According to r²SCAN, BaMgGa2Al (I-4m2) has a nearest-neighbour Ga–Ga distance of 2.66 Å, a Ga–Al nearest-neighbor distance of 2.76 Å, a Mg–Ga nearest-neighbor distance of 2.76 Å and a Ba–Ga nearest-neighbor distance of 3.48 Å.
According to r2SCAN+rVV10, BaInSb (Pnma) has an In–Sb nearest-neighbor distance of 2.90 Å and a Ba–Sb nearest-neighbor distance of 3.42 Å.
At the r2SCAN+rVV10 level, Ba4GeI4 (C2/m) shows a Ba–Ge nearest-neighbor distance of 3.20 Å and a Ba–I nearest-neighbor distance of 3.50 Å.
At the r²SCAN level, Ti12NiAl3 (P4/mmm) shows a Ti–Ni nearest-neighbor distance of 2.77 Å, a nearest-neighbour Ti–Ti distance of 2.77 Å and a Ti–Al nearest-neighbor distance of 2.84 Å.
According to r²SCAN, MgAl2O4 (Pnma) has an Al–O nearest-neighbor distance of 1.76 Å and a Mg–O nearest-neighbor distance of 1.97 Å.
According to r2SCAN+rVV10, K3La3US8 (R-3m) has a U–S nearest-neighbor distance of 2.73 Å, a La–S nearest-neighbor distance of 2.89 Å and a K–S nearest-neighbor distance of 3.22 Å.
At the r²SCAN level, ScZr2NiIr2Al3 (Amm2) shows a Ni–Al nearest-neighbor distance of 2.45 Å, an Ir–Al nearest-neighbor distance of 2.71 Å, a Zr–Ir nearest-neighbor distance of 2.75 Å and a Sc–Ir nearest-neighbor distance of 2.78 Å.
At the r²SCAN level, Ni4Ir3Zn (C2/m) shows a Ni–Ir nearest-neighbor distance of 2.51 Å, a nearest-neighbour Ni–Ni distance of 2.52 Å and an Ir–Zn nearest-neighbor distance of 2.58 Å.
At the r²SCAN level, BiMo6Se8 (R-3) shows a Mo–Se nearest-neighbor distance of 2.51 Å and a Bi–Se nearest-neighbor distance of 2.84 Å.
According to r²SCAN, CrB-type ThIr has a Th–Ir nearest-neighbor distance of 2.90 Å.
At the r2SCAN+rVV10 level, Rb2Hg2SnTe4 (C2/m) shows a Hg–Te nearest-neighbor distance of 2.76 Å, a Sn–Te nearest-neighbor distance of 3.21 Å and a Rb–Te nearest-neighbor distance of 3.74 Å.
According to r2SCAN+rVV10, Sr2HoPaBi4 (P2/m) has a Pa–Bi nearest-neighbor distance of 3.10 Å, a Ho–Bi nearest-neighbor distance of 3.15 Å and a Sr–Bi nearest-neighbor distance of 3.36 Å.
According to r2SCAN+rVV10, Cs2Na3TlI6 (C2/m) has a Na–I nearest-neighbor distance of 3.19 Å, a Tl–I nearest-neighbor distance of 3.56 Å and a Cs–I nearest-neighbor distance of 3.68 Å.
According to r²SCAN, FeRuIr (Imm2) has a Fe–Ru nearest-neighbor distance of 2.63 Å and a Ru–Ir nearest-neighbor distance of 2.63 Å.
At the r²SCAN level, La2Pd2Au (Cmmm) shows a nearest-neighbour Pd–Pd distance of 2.76 Å, a Pd–Au nearest-neighbor distance of 2.83 Å and a La–Pd nearest-neighbor distance of 2.98 Å.
At the r²SCAN level, V2MnGe (Ama2) shows a V–Mn nearest-neighbor distance of 2.33 Å, a nearest-neighbour V–V distance of 2.35 Å and a Mn–Ge nearest-neighbor distance of 2.62 Å.